AlN, C_Al defect, in its lowest form at each charge
functional: r²SCAN
remark: not checked against measurements
(0/+) thermodynamic transition level above the valence band edge: 3.21 eV
pressure coefficient of ε(+1/0) − EV: 37 meV/GPa
pressure coefficient of the (+1/0) transition level relative to the conduction band, as depth below the CBM: 5 meV/GPa

HfO2 (space group P42/nmc), interstitial Mo
functional: r2SCAN with HSE06 band edges
remark: a lower state may be missing; less sure for a partly filled d or f shell; an unsure finite-size correction; the host's gap may be too narrow
(3+/4+) thermodynamic transition level above the valence band edge: 2.68 eV
(3+/4+) thermodynamic transition level below the conduction band edge: 3.68 eV
(2+/3+) thermodynamic transition level above the valence band edge: 2.92 eV
(2+/3+) thermodynamic transition level below the conduction band edge: 3.44 eV

free-standing hexagonal BN monolayer with one B atom replaced by Be
functional: HSE
remark: depends on the cell's size; such values missed their lab check
(0/+) thermodynamic transition level above the valence band edge: -0.43 eV
position of the +1/0 defect transition level relative to E_vac: -7.00 eV

3C-SiC, In_Si defect
functional: r2SCAN with HSE06 band edges + a polaron self-interaction correction
remark: may be too deep; this method missed its lab check
(-/0) thermodynamic transition level above the valence band edge: 0.59 eV
(-/0) thermodynamic transition level below the conduction band edge: 1.64 eV

P-for-S substitution in a freestanding 1T-phase SnS2 monolayer
functional: rev-vdW-DF2
remark: such values missed their lab check
(+/2+) thermodynamic transition level above the valence band edge: -0.55 eV
(+/2+) thermodynamic transition level below the conduction band edge: 2.03 eV
position of the +2/+1 defect transition level relative to E_vac: -7.49 eV
(-/+) thermodynamic transition level above the valence band edge: 0.83 eV
(-/+) thermodynamic transition level below the conduction band edge: 0.65 eV
position of the +1/-1 defect transition level relative to E_vac: -6.12 eV

F_Se + V_Se (same atomic plane) in a free-standing 2H-WSe2 ML
functional: HSE
remark: the same atoms are lower as another defect; such values missed their lab check
(0/+) thermodynamic transition level above the valence band edge: 0.77 eV
(0/+) thermodynamic transition level below the conduction band edge: 1.30 eV
position of the +1/0 defect transition level relative to E_vac: -4.70 eV
(-/0) thermodynamic transition level above the valence band edge: 1.67 eV
(-/0) thermodynamic transition level below the conduction band edge: 0.41 eV
position of the 0/-1 defect transition level relative to E_vac: -3.81 eV

InAl7N8 (space group Cm), Ru on In's site, an ordered alloy
functional: HSE
remark: less sure for a partly filled d or f shell; the host's gap may be too narrow
(+/2+) thermodynamic transition level above the valence band edge: 0.83 eV
(+/2+) thermodynamic transition level below the conduction band edge: 3.72 eV
(0/+) thermodynamic transition level above the valence band edge: 2.84 eV
(0/+) thermodynamic transition level below the conduction band edge: 1.71 eV
(-/0) thermodynamic transition level above the valence band edge: 3.36 eV
(-/0) thermodynamic transition level below the conduction band edge: 1.19 eV

GaN, W_i defect, net spin 0 μB at charge +4 and 1 μB at charge +3, in a metastable form at charge +3
functional: HSE
(3+/4+) thermodynamic transition level above the valence band edge: 1.38 eV
(3+/4+) thermodynamic transition level below the conduction band edge: 1.83 eV

MgO, F_O–F_O complex, in its lowest form at each charge
functional: r²SCAN
remark: the pair may not be bound; not checked against measurements
(0/2+) thermodynamic transition level above the valence band edge: 5.29 eV
pressure coefficient of ε(+2/0) − EV: 32 meV/GPa
pressure coefficient of the (+2/0) transition level relative to the conduction band, as depth below the CBM: 30 meV/GPa

interstitial Li inside the layer in free-standing monolayer 2H-MoTe2
functional: r2SCAN+rVV10+SOC
remark: the same atoms are lower as another defect; such values missed their lab check
(0/+) thermodynamic transition level above the valence band edge: -0.29 eV
(0/+) thermodynamic transition level below the conduction band edge: 1.33 eV
position of the +1/0 defect transition level relative to E_vac: -5.24 eV
(-/0) thermodynamic transition level above the valence band edge: 0.93 eV
(-/0) thermodynamic transition level below the conduction band edge: 0.11 eV
position of the 0/-1 defect transition level relative to E_vac: -4.01 eV

alpha-SnO (space group P4/nmm), Al on Sn's site
functional: DD-RSH-CAM + a hydrogenic model with r2SCAN's band mass
remark: an unsure finite-size correction; the host's gap may be too wide; this method missed its lab check
(0/+) thermodynamic transition level above the valence band edge: 0.49 eV
(0/+) thermodynamic transition level below the conduction band edge: 0.01 eV

α-quartz GeO2 (space group P3121), Cl_O defect
functional: HSE
remark: the host's gap may be too narrow; this method missed its lab check
(-/+) thermodynamic transition level above the valence band edge: 4.81 eV
(-/+) thermodynamic transition level below the conduction band edge: 1.04 eV

beta-Ga2O3 (space group C2/m), Ti_Ga–O_i complex, in its lowest form at each charge
functional: r²SCAN
remark: the pair may not be bound; one charge would lose its carrier to a band; not checked against measurements
(+/2+) thermodynamic transition level above the valence band edge: -0.16 eV
pressure coefficient of ε(+2/+1) − EV: -5 meV/GPa
pressure coefficient of the (+2/+1) transition level relative to the conduction band, as depth below the CBM: 50 meV/GPa

diamond cubic Si (space group Fd-3m), interstitial N, in its lowest form at each charge
functional: HSE
(-/0) thermodynamic transition level above the valence band edge: 0.88 eV
pressure coefficient of ε(0/-1) − EV: 36 meV/GPa
pressure coefficient of the (0/-1) transition level relative to the conduction band, as depth below the CBM: -54 meV/GPa

B4C (space group Cm), Ta_i defect
functional: r2SCAN with HSE06 band edges
remark: a lower state may be missing; spin-orbit coupling matters here, and is left out; less sure for a partly filled d or f shell; a charge may not be stable; the host's gap may be too narrow
(0/+) thermodynamic transition level above the valence band edge: 2.35 eV
(0/+) thermodynamic transition level below the conduction band edge: 1.45 eV
(-/0) thermodynamic transition level above the valence band edge: 2.44 eV
(-/0) thermodynamic transition level below the conduction band edge: 1.36 eV

LiNbO3-type LiTaO3, N_i defect
functional: DD-RSH-CAM
remark: a lower state may be missing; this method missed its lab check
(3-/-) thermodynamic transition level above the valence band edge: 5.10 eV
(3-/-) thermodynamic transition level below the conduction band edge: 1.52 eV

β-Si3N4 (space group P63/m), Si on N's site next to interstitial O, in its lowest form at each charge
functional: HSE
remark: not checked against measurements
(3-/-) thermodynamic transition level above the valence band edge: 4.84 eV
pressure coefficient of ε(-1/-3) − EV: -18 meV/GPa
pressure coefficient of the (-1/-3) transition level relative to the conduction band, as depth below the CBM: 32 meV/GPa

monolayer penta-PdSe2 (free-standing) containing Cu_Pd
functional: HSE
remark: such values missed their lab check
(0/+) thermodynamic transition level above the valence band edge: 0.21 eV
(0/+) thermodynamic transition level below the conduction band edge: 2.00 eV
position of the +1/0 defect transition level relative to E_vac: -5.76 eV
(-/0) thermodynamic transition level above the valence band edge: 1.98 eV
(-/0) thermodynamic transition level below the conduction band edge: 0.23 eV
position of the 0/-1 defect transition level relative to E_vac: -3.99 eV

zinc-blende GeSi, Ga_Ge defect
functional: DD-RSH-CAM
remark: may be too deep; this method missed its lab check
(-/0) thermodynamic transition level above the valence band edge: 0.18 eV
(-/0) thermodynamic transition level below the conduction band edge: 0.83 eV

Si substitutional at the Se site of freestanding single-layer 2H-MoSe2
functional: HSE
remark: such values missed their lab check
(-/0) thermodynamic transition level above the valence band edge: 1.15 eV
(-/0) thermodynamic transition level below the conduction band edge: 0.82 eV
position of the 0/-1 defect transition level relative to E_vac: -4.57 eV

CuAu-ordered GaAlAs2 (space group P-4m2), Rh_Ga defect, an ordered alloy
functional: G₀W₀@r2SCAN + r2SCAN relaxation energies
remark: less sure for a partly filled d or f shell; a charge may not be stable; not converged with the cell's size; not checked against measurements
(+/2+) thermodynamic transition level above the valence band edge: 0.20 eV

Ge-for-Se substitution in a freestanding 1T-phase PtSe2 monolayer
functional: rev-vdW-DF2
remark: an unsure charge correction; such values missed their lab check
(2-/-) thermodynamic transition level above the valence band edge: 2.00 eV
(2-/-) thermodynamic transition level below the conduction band edge: -0.69 eV
position of the -1/-2 defect transition level relative to E_vac: -3.87 eV

O-site N in amorphous In-Ga mixed oxide ([In]:[Ga] = 1:1), at an O site originally bonded to Ga at 1.98 Å, Ga at 2.04 Å, In at 2.16 Å, In at 2.54 Å
functional: HSE
remark: a learned potential made the glass; not checked against measurements, and a related check on crystals missed; one site in one model
(-/+) thermodynamic transition level above the valence band edge: 1.75 eV

Cl substituting for S in an isolated 2H-MoS2 monolayer biaxially stretched by 2%
functional: HSE
remark: such values missed their lab check
(0/+) thermodynamic transition level above the valence band edge: 1.12 eV
(0/+) thermodynamic transition level below the conduction band edge: 0.63 eV
position of the +1/0 defect transition level relative to E_vac: -5.16 eV
(-/0) thermodynamic transition level above the valence band edge: 1.93 eV
(-/0) thermodynamic transition level below the conduction band edge: -0.18 eV
position of the 0/-1 defect transition level relative to E_vac: -4.35 eV